Within optB88-vdW//rev-vdW-DF2, atomic Br adsorbed on Sc/Si-terminated ScSi(010) (axes c < a < b) (remark: the same calculation in rev-vdW-DF2 missed its lab check) is found to have an adsorption energy E_ads (negative = bound) of -4.42 eV and a formation energy relative to HBr(g) and H2(g) of -2.79 eV.
A Ga atom (bonded to 5 O; to 6 O without the defect; 2.11 Å from the defect) at an O vacancy holding one H (charge +1; as H on metal; the missing O was bonded to 3 In and 1 Ga; nearest metals In at 2.0 Å, In at 2.1 Å, Ga at 2.1 Å, In at 2.7 Å and Ga at 3.7 Å) in amorphous In-Ga-O with In:Ga = 3:1 was studied in DFT (r2SCAN) (remark: not checked against measurements; a learned potential made the glass; without the cell's charged background, about 0.2 eV higher per unit of positive charge; with the core hole its sign may differ), where its initial-state gallium 1s core-electron binding energy minus its mean value in the film without defects equals 0.26 eV and its initial-state ΔBE(Ga 1s) vs. the same atom without the defect equals 0.34 eV.
Ru(CH2CHCHCH2)(CO)3* → Ru(CO)3* + CH2CHCHCH2* on Ru(0001) precovered with 10.1 H atoms/nm² (in-plane cell area 1.59 nm²) was studied in harmonic transition-state theory on rev-vdW-DF2 (remark: this method missed its lab check on clean surfaces' barriers; the barrier may be too high, as the path starts above the reactants' lowest state; the search may have missed a lower arrangement of the layer; no saddle was found on the path; may be too fast, as any rise to the separated fragments isn't counted), where its log10 of the unblocked reaction probability per gas-surface encounter at 300 °C (no blocking by the layer) equals 0.0.
Within hybrid DFT (HSE06), In on Si's site with added H near the interface of SiO2 on Si(001) (model 3) (3.4 Å into the Si from interface 1) (remark: one site in one model; not checked against measurements) is found to have an energy released on binding a free H atom, with the defect in charge state 0 both before and after of 2.51 eV, a dissociation energy to release a free H atom with the Fermi level at the VBM of Si (positive if bound) of 2.51 eV, an energy required to remove H as a free atom with E_F at the center of the Si bandgap of 2.05 eV and a hydrogen binding energy referenced to the free atom for a Fermi level at the silicon conduction band edge (positive when bound) of 1.49 eV.
Within HSE06 ΔSCF on r2SCAN+rVV10 geometries, an N atom (bonded to H, C and Si, and to Zr of the surface; donating an H bond to O) of intact adsorbed SiH2(NHtBu)2 on bare monoclinic-phase ZrO2 (-111) substrate (adsorbate coverage of 0.75 per nm²) (remark: not checked against measurements) is found to have a core-level N 1s binding-energy shift (relative to N bonded to H, C and Si in gaseous SiH2(NHtBu)2) of -0.32 eV.
Within r2SCAN+rVV10, the band of the Ge-P stretch of PH2 bonded to Ge (one mode per cell) at the reacting site after the step PH3(g) → PH2* + H* (at two bonded surface atoms (bare Ge and bare Ge)) on H-terminated Si(110) (apart from the reaction site) (in-plane cell area of 1.3 nm²) (remark: the product may have lower forms) is found to have a wave number (harmonic) of 337 cm-1 and a harmonic frequency with H replaced by D of 330 cm-1.
the aqueous [Au(C3H3N2)2]⁻ ion (linear, singlet, ligand bound by 2 ring N; ligand, in any protonation state: imidazole) was studied in B3LYP-D4/C-PCM with no outer waters, where its gold–ring nitrogen bond length equals 2.026 Å.
Within HSE06 on r2SCAN geometries, an H atom (neighbours Zn at 1.66 Å (which has 3 O), Zn at 1.76 Å (4 O), Zn at 2.22 Å (4 O); nearest O at 2.39 and 2.55 Å) at interstitial H (charge -1; as H on metal; nearest metals Zn at 1.7 Å, Zn at 1.8 Å, Zn at 2.2 Å, Zn at 2.7 Å and Zn at 2.7 Å) in amorphous In-Zn-O with In:Zn = 1:5 (remark: such values missed their lab check, which had only other elements; a learned potential made the glass; usually not the lowest form at this charge) is found to have a ²H quadrupolar coupling constant (C_Q) of 0.049 MHz and a quadrupolar asymmetry parameter η_Q of 0.66.
the reaction Cu(hfac)(cod)* → Cu(cod)* + hfac* on Al-terminated θ-CuAl2(001) precovered with 3.8 CH3 per nm² (1.83 nm² cell, cod: 1,5-cyclooctadiene, hfac: hexafluoroacetylacetonate) was studied in harmonic transition-state theory on optB88-vdW//rev-vdW-DF2 (remark: the same calculation in rev-vdW-DF2 missed its lab check on clean surfaces' barriers; the surface itself rearranges; the search may have missed a lower arrangement of the layer; may be too fast, as any rise to the separated fragments isn't counted), where its log10 of the unblocked reaction probability per gas-surface encounter at 300 °C (no blocking by the layer) equals 0.0.
a RuAl(001)/PbTiO3(001)/RuAl(001) capacitor (P4mm film, Ru-terminated electrodes) under short-circuit boundary conditions (16 cation planes thick, ending in TiO2 below and PbO above, CsCl-type RuAl strained to fit the film, abrupt single-domain model, at the top electrode) was studied in r2SCAN+rVV10 (remark: this method missed its lab check; the electrode is strained by up to 8.0%; carriers spilled into the film in r2SCAN+rVV10, so barriers and fields reflect a pinned band edge, not the interface; includes any change in the interface's bonding), where its change in electron barrier height on polarisation reversal (pointing away from the electrode minus towards it) equals -0.18 eV and its λ_eff of the electrode/film interface equals -0.009 Å.
CH3CH2O on Ir(111) + 2.5 Me-amd/nm² precoverage (1.61 nm² cell, Me-amd: N,N'-dimethylacetamidinate) was studied in rev-vdW-DF2 (remark: this method missed its lab check on clean surfaces; the clean surface's cell may differ in width), where its shift in adsorption energy vs. the clean surface (positive if weaker) equals 0.03 eV.
The reaction Mn(acnac)* + Cl* + Hacnac(g) → Mn(acnac)2* + HCl(g) (acnac = 4-iminopent-2-en-2-olate) at a top Mn atom (originally bonded to 5 Cl) on MnCl2(10-14) surface (surface area of 1.58 nm² per cell) was studied in ωB97M-V//r2SCAN+rVV10 (remark: not checked against measurements), where its ligand uptake energy (negative = exothermic) equals 0.30 eV.
Within DFT-PBEsol, the band of the Si-O stretch of OH bonded to Ru and Si (mixed with the Si-O stretch of OH bonded to Si; one mode per cell) at the reacting site before the step O-H* + O-Ru(C5H5)* → (O)2Ru* + CpH (earlier: RuCp2 binds at O-H and loses Cp as CpH) on a-SiO2 terminated by OH at an areal density of 4.1 nm⁻² (in-plane cell area of 1.5 nm²) (remark: not checked against measurements; one small patch, and a learned potential made the glass) is found to have a surface-normal component of the infrared intensity per cell of 13 km/mol.
Within HSE06 (relaxed in HSE06), interstitial fluorine in amorphous indium gallium zinc oxide (In:Ga:Zn = 3:1:1) (remark: a learned potential made the glass; not checked against measurements; a lower hop is often missed; one hop doesn't show how mobile it is) is found to have a σ over sites of the minimum single-hop migration barrier, F at q = -1 of 0.29 eV.
Within PBEsol on HSE06 geometries, a Cr-for-Al substitution (Cr_Al) in wurtzite aluminum nitride (charge -1, spin 2, about C3v symmetry, nucleus: Al with 4 N at 1.86 to 1.91 Å, 3.08 Å from the atom with the most spin, mean of 3 alike) (remark: the isotropic part lacks core polarization) is found to have a ²⁷Al isotropic hyperfine coupling constant of 5.49 MHz and a ²⁷Al dipolar hyperfine coupling b (A_∥ = a_iso + 2b) of 0.54 MHz.
An O atom (bonded to 3 Ga; 3.31 Å from the defect) at an O vacancy (charge +2; the missing O was bonded to 3 Ga; nearest metals Ga at 1.8 Å, Ga at 2.0 Å, Ga at 2.4 Å, Ga at 3.2 Å and Ga at 3.2 Å) in amorphous Ga-Zn-O with Ga:Zn = 5:1 was studied in HSE06 on r2SCAN geometries (remark: such values missed their lab check; a learned potential made the glass), where its electric quadrupole coupling constant C_Q of the O-17 nucleus equals 5.27 MHz.